Within r2SCAN-D4//ωB97X-D3(BJ), the gas-phase dissociative ionization e⁻ + GeCl3(OPh) → GeCl3 + OPh⁺ + 2 e⁻ (remark: not checked against measurements) is found to have a thermochemical reaction threshold ΔE(0 K) of 11.35 eV. the surface reaction Ti(CH₃CH(CH₂)CH₃)F₃(ads) + H(ads) → TiF₃(ads) + CH₃CH(CH₃)CH₃(ads) on aluminum-terminated Al₃Ti(110) was studied in rev-vdW-DF2 (remark: this method puts whole depositions too far uphill), where its energy change of the surface reaction, each species adsorbed on its own equals 0.01 eV. LuPt2Si2 (space group I4/mmm) (r2SCAN structure) was studied in r2SCAN+SOC, where its areal ballistic conductance for transport normal to the (001) plane equals 0.653 ×10¹⁵ S/m², its areal ballistic conductance for transport normal to the (100) plane equals 0.568 ×10¹⁵ S/m², its areal ballistic conductance for transport normal to the (110) plane equals 0.569 ×10¹⁵ S/m², its areal ballistic conductance for transport normal to the (101) plane equals 0.596 ×10¹⁵ S/m² and its areal ballistic conductance for transport normal to the (111) plane equals 0.586 ×10¹⁵ S/m². polar o-ZrO₂ with 6.25% of the cations replaced by Sc and 1.56% of the O sites left vacant as compensation ((111) film at +3% biaxial strain, one quasi-random Zr30Sc2O63 cell, uniform polarization reversal through the tetragonal structure) was studied in PBEsol (remark: not checked against measurements; the polar phase is strongly distorted; the tetragonal structure is distorted), where its end-point energy difference of the switching path (final minus initial) at fixed dopant arrangement equals 10.0 meV per formula unit and its P_s along c (ΔP/2) equals 38.8 μC cm⁻². Within r²SCAN, an O atom (neighbours Zn at 1.98 Å (which has 4 O), Zn at 1.99 Å (5 O), In at 2.04 Å (4 O), Zn at 2.18 Å (4 O); 3.21 Å from the defect) at an O vacancy (charge +2; the missing O was bonded to 2 In and 1 Ga; nearest metals Ga at 1.9 Å, In at 2.4 Å, In at 2.6 Å, Ga at 3.5 Å and Ga at 3.5 Å) in amorphous InGaZnO4 (cooled at 270 K/ps) (remark: not checked against measurements; a learned potential made the glass; without the cell's charged background, about 0.2 eV higher per unit of positive charge; with the core hole its sign may differ) is found to have an initial-state O 1s core-level binding energy shift relative to the O average in the defect-free film of 0.25 eV and a defect-induced initial-state shift in the O 1s binding energy of the same atom of 1.04 eV. Ta on Si's site in Si2ON2 (space group Cmc21) was studied in r2SCAN with HSE06 band edges (remark: spin-orbit coupling matters here, and is left out; less sure for a partly filled d or f shell; the host's gap may be too narrow; this method missed its lab check), where its (+1/0) defect level above the top of the valence band equals 3.86 eV, its (+1/0) defect level below the bottom of the conduction band equals 2.76 eV, its (0/-2) defect level above the top of the valence band equals 5.09 eV and its (0/-2) defect level below the bottom of the conduction band equals 1.52 eV. P-doped 2H-WS₂ (P63/mmc, 6.25% of S sites substituted, 2.3×10²¹ cm⁻³) (bulk layered crystal, periodic array of neutral dopants, at the undoped r2SCAN+rVV10 lattice, no spin-orbit coupling) was studied in LAK on r2SCAN+rVV10 geometries (remark: not checked against measurements), where its ΔE_V on doping (host-core aligned) equals 0.289 eV, its spectral weight retained by the valence band edge equals 88 %, its fraction of the valence band edge state on phosphorus equals 9.4 %, its shift of the conduction band minimum on doping, referenced to the host atomic cores equals 0.067 eV, its conduction-band-edge spectral weight after doping equals 94 % and its P share of the CB edge equals 0.7 %. The reaction Si-CH3 + HF → Si-F + CH4 of one molecule with one Si-CH3 bond in amorphous hydrogenated silicon carbide (a-SiC:H) containing 42 at.% hydrogen (Si₄₀C₄₄H₆₀ model) (at one 1.86 Å bond picked as typical, with the attacked Si bonded to 4 C, and the leaving C to 3 H and 1 Si at angles of 107°, 113° and 114° to the bond) was studied in r2SCAN+rVV10 (remark: this method missed its lab check on reaction energies; the glass is a bond-switching model), where its change in Gibbs free energy for reaction plus byproduct release to the gas at 1 bar per gaseous species and 25 °C equals -1.61 eV, its change in Gibbs free energy for reaction plus byproduct release to the gas at 1 bar per gaseous species and 400 °C equals -1.59 eV and its change in Gibbs free energy for reaction plus byproduct release to the gas at 1 bar per gaseous species and 900 °C equals -1.52 eV. SiH3N(CH3)2 adsorbed on Si-terminated Mo5Si3(110) was studied in detailed balance with unit sticking on rev-vdW-DF2 (remark: this method missed its lab check on binding energies; some starts fell apart, so it may be short-lived), where its log10 of the thermal desorption rate constant k_des in s⁻¹ at 200 °C equals 1.9, its log10 of the thermal desorption rate constant k_des in s⁻¹ at 300 °C equals 4.6 and its log10 of the thermal desorption rate constant k_des in s⁻¹ at 400 °C equals 6.5. Within LDA, Ti-alloyed polar Pca2₁ HfO₂ with Ti on 12.5% of cation sites ((001) film at -2% biaxial strain, one quasi-random Hf28Ti4O64 cell, single domain, axis 1 the long one and 3 along the polarization as counted from fluorite) (remark: not checked against measurements) is found to have a stiffness matrix element C11 of 488 GPa, a stiffness matrix element C22 of 423 GPa, a stiffness matrix element C33 of 434 GPa, a stiffness matrix element C23 of 161 GPa, a stiffness matrix element C13 of 155 GPa and a stiffness matrix element C12 of 215 GPa. A surface N atom (bonded to 3 Ta, and to Hf of the adsorbate; level with the adsorbate-free surface's top heavy atom) beside the adsorbed product of the step N-H* + HfCl4 → N-HfCl3* + HCl on θ-TaN(0001), with a full layer of NH in the places of the next N (coverage 1.12 per nm²) was studied in r2SCAN+rVV10 (remark: an idealized termination; the product may have lower forms), where its minimum bond distance r_min(N–Ta) equals 2.05 Å, its distance from N to its farthest bonded Ta neighbor equals 2.10 Å and its substrate–adsorbate bond distance d(N–Hf) equals 2.08 Å. the MoSCl₃ + Cl channel of gas-phase MoSCl₄ dissociation was studied in CCSD(T)//ωB97X-D3(BJ) (remark: not checked against measurements; some of this molecule's thresholds have a large triples correction), where its ΔE_diss(0 K) equals 2.16 eV.